Q: What does r2SCAN give for the Ti–vacancy complex (Ti_Mo–Vac_S) in molybdenite (MoS2) (P6_3/mmc, no. 194) (2H structure, lattice parameters fixed at measured values, net charge 0) (remark: such values missed their lab check, which had only other elements; the ground state's spin is unsure)?
A: The average change in molybdenum 3d binding energy from its perfect-crystal value for 2 atoms 4.0 Å from the defect center (initial-state approximation) is -0.23 eV and the average change in sulfur 2p binding energy from its perfect-crystal value for 2 atoms 4.1 Å from the defect center (initial-state approximation) is -0.09 eV.